With DFT-PBEsol, we obtain for Pca2₁ Hf0.5Zr0.5O2 with 6.25% Sc on cation sites and 3.12% Cl on anion sites (zero pressure, one Hf15Zr15Sc2O62Cl2 SQS) (remark: not checked against measurements) a bulk modulus (Voigt–Reuss–Hill average) of 198 GPa and a shear modulus (Voigt–Reuss–Hill average) of 101 GPa.

Calculations on Ce-doped o-ZrO2 (Pca2₁) at 12.5% of the cation sites, with the dopants layered in successive adjacent cation planes perpendicular to a (unstrained Zr28Ce4O64 supercell) with r2SCAN+rVV10 (remark: not checked against measurements) yield a bulk modulus (Voigt–Reuss–Hill average) of 200 GPa and a shear modulus (Voigt–Reuss–Hill average) of 100 GPa.